DFT results

Q: What does transition-state theory on rev-vdW-DF2//r²SCAN+rVV10 (no better than guessing on published processes) give for the initial uptake of tricarbonyl(trimethylenemethane)ruthenium after the inhibitor butylamine (100 Pa; a layer with a one-molecule gap in each cell wherever it stays) on pristine Ru(0001) compared to a-SiO2 with a surface OH density of 4.1 per nm² (precursor supplied at 10 Pa) (remark: this method missed its lab check on sticking probabilities; first steps on ideal surfaces, not a film's selectivity; one patch of a glass that a learned potential made; the limits are for a further step that takes 1 s or no time; the reference surface relaxed to a lower form; the slab has a lower form; this approach missed its lab check on selectivity; uptake on Ru(0001) may be too high)?
A: The lower limit of log10 of the uptake-rate ratio Ru(0001)/SiO2 at 250 °C is 7.9, the lower limit of log10 of the uptake-rate ratio Ru(0001)/SiO2 at 350 °C is 7.5, the upper limit of the common logarithm of the uptake rate on Ru(0001) divided by that on SiO2, 250 °C is 10.3 and the upper limit of the common logarithm of the uptake rate on Ru(0001) divided by that on SiO2, 350 °C is 11.6.